crystal; system; theory; remark; Ga 1s XPS binding energy shift (initial-state approximation) referenced to the mean of all Ga sites in the defect-free film [eV]; Ga 1s BE shift (initial state only, same atom, defective minus pristine) [eV]
amorphous Ga-Zn-O with Ga:Zn = 2:1; "Ga atom (bonded to 4 O; 3.98 Å from the defect) at an O vacancy holding one H (charge -1; as H on metal; the missing O was bonded to 3 Ga; nearest metals Ga at 1.7 Å, Ga at 1.8 Å, Ga at 2.2 Å, Zn at 2.9 Å and Ga at 3.1 Å)"; r²SCAN; "not checked against measurements; a learned potential made the glass; metals trap two of the electrons; without the cell's charged background, about 0.2 eV higher per unit of positive charge; with the core hole its sign may differ"; -0.22; -0.10